Simulation summary

r²SCAN run on 3C-SiC (F4̄3m, no. 216), Siᵢ, 3C polytype, charge 0, C2v symmetry, atom: the defect's Si, with 3 C and 4 Si as neighbours finished: largest eigenvalue of the on-site force-constant matrix (all other atoms held fixed) = 42.3 eV/Å², middle eigenvalue of the on-site force-constant matrix with all other atoms held fixed = 22.1 eV/Å², self-force constant along the softest principal axis with the rest of the lattice frozen = 12.5 eV/Å²
r²SCAN run on wurtzite GaN, (Nᵢ + Al_Ga) complex, charge +2, C1 symmetry, atom: the defect's N, with 1 N and 1 Al as neighbours finished: largest eigenvalue of the on-site force-constant matrix (all other atoms held fixed) = 99.1 eV/Å², middle eigenvalue of the on-site force-constant matrix with all other atoms held fixed = 4.04 eV/Å², self-force constant along the softest principal axis with the rest of the lattice frozen = 2.20 eV/Å²
r²SCAN run on HfO₂ (Pca2₁, no. 29), (Si_Hf + N_O) complex, charge +1, at a 3-fold site of O, C1 symmetry, atom: the defect's Si, with 3 O and 1 N as neighbours finished: largest eigenvalue of the on-site force-constant matrix (all other atoms held fixed) = 44.5 eV/Å², middle eigenvalue of the on-site force-constant matrix with all other atoms held fixed = 36.8 eV/Å², self-force constant along the softest principal axis with the rest of the lattice frozen = 25.1 eV/Å²
r²SCAN run on ZB GaAs, (Te_As + Si_As) complex, charge 0, Cs symmetry, atom: the defect's Si, with 4 Ga as neighbours finished: largest eigenvalue of the on-site force-constant matrix (all other atoms held fixed) = 13.9 eV/Å², middle eigenvalue of the on-site force-constant matrix with all other atoms held fixed = 13.3 eV/Å², self-force constant along the softest principal axis with the rest of the lattice frozen = 12.4 eV/Å²
r²SCAN run on c-In₂O₃, (Si_In + Si_In) complex, charge +2, C1 symmetry, atom: the defect's Si with the longer distance to its nearest O, with 4 O as neighbours (remark: further local modes may be missing) finished: largest eigenvalue of the on-site force-constant matrix (all other atoms held fixed) = 37.9 eV/Å², middle eigenvalue of the on-site force-constant matrix with all other atoms held fixed = 32.2 eV/Å², self-force constant along the softest principal axis with the rest of the lattice frozen = 26.8 eV/Å²
r²SCAN run on sapphire (Al₂O₃), (Si_Al + N_O) complex, charge +1, C1 symmetry, atom: the defect's N, with 1 Si and 3 Al as neighbours finished: largest eigenvalue of the on-site force-constant matrix (all other atoms held fixed) = 27.6 eV/Å², middle eigenvalue of the on-site force-constant matrix with all other atoms held fixed = 18.3 eV/Å², self-force constant along the softest principal axis with the rest of the lattice frozen = 10.6 eV/Å²
r²SCAN run on 2H-WSe2 (P63/mmc), Cl on Se's site next to Cl on Se's site, 2H polytype, at the measured lattice, charge -1, C2v but nearly D3h symmetry, atom: one of the defect's two Cl, with 3 W as neighbours finished: largest eigenvalue of the on-site force-constant matrix (all other atoms held fixed) = 6.64 eV/Å², middle eigenvalue of the on-site force-constant matrix with all other atoms held fixed = 5.42 eV/Å², self-force constant along the softest principal axis with the rest of the lattice frozen = 4.64 eV/Å²
r²SCAN run on hexagonal La2O3 (P-3m1), Al on La's site, charge -1, Cs but nearly C3v symmetry, atom: the defect's Al, with 4 O as neighbours finished: largest eigenvalue of the on-site force-constant matrix (all other atoms held fixed) = 26.4 eV/Å², middle eigenvalue of the on-site force-constant matrix with all other atoms held fixed = 26.0 eV/Å², self-force constant along the softest principal axis with the rest of the lattice frozen = 20.0 eV/Å²
r²SCAN run on monoclinic ZrO₂ (P2₁/c, no. 14), (Ge_Zr + C_O) complex, charge +4, at a 3-fold site of O, C1 symmetry, atom: the defect's C, with 2 O, 1 Ge and 1 Zr as neighbours finished: largest eigenvalue of the on-site force-constant matrix (all other atoms held fixed) = 71.8 eV/Å², middle eigenvalue of the on-site force-constant matrix with all other atoms held fixed = 61.4 eV/Å², self-force constant along the softest principal axis with the rest of the lattice frozen = 12.6 eV/Å²